Calculated properties

Compound, Space group, Case, Method, Result
Cs2VOF5(100) surface, #107, 6.2 Å film, optPBE-vdW, computed band gap 2.97 eV
Pt5AgZn6, Cmmm, -, WC, "near-Fermi-level density of states (DOS, window half-width ≈ 0.4 eV) 0.229 states/eV per atom"
double perovskite Sr2AlTaO6, #225, "Pb-for-Ta substitution, 1 in 4", DFT (r2SCAN), computed max. energy gap near EF 3.806 eV; computed HOMO-LUMO gap 0.000 eV
ScNbC2(11-20) surface, #194, 4.8 Å film, PBEsol+DMFT, computed band gap 0.00 eV